amorphous SiO₂ film surface with an areal OH density of 4.1/nm², reaction [C2H3O2]* + Hf(MeCp)2Me2 → Me* + [C2H3O2]Hf(MeCp)2Me (Hf(MeCp)2Me2 = dimethylbis(methylcyclopentadienyl)hafnium) at a full inhibitor layer of acetic acid (bound by AcOH + OH* → C2H3O2* + H2O; 3.4 per nm²), less one molecule per cell,, simulation cell cross-section 1.45 nm² | rev-vdW-DF2//r²SCAN+rVV10 (remark: not checked against measurements; from a constrained structure, not a true saddle; one patch of a glass that a learned potential made; the slab has a lower form) | apparent barrier (transition state vs. separated reactants): 0.57 eV | activation energy from the adsorbed state: 1.28 eV